Calculated properties

We ran DFT (r2SCAN) on Zr5Ge4 in P1 and found that its ΔEf is -0.83 eV per atom.

When Ba₃O₆Zr₂ in I4/mmm, tetragonal is calculated with DFT (r2SCAN), the ΔEf is -3.17 eV per atom.